DFT results

[r2SCAN] triclinic Mn11Fe2Co25 in P-1: K_0 = 170 GPa
[r2SCAN] orthorhombic Zr3Ni2Si3 (130) in Cmcm, NM calculation: specific surface energy = 2.04 J m-2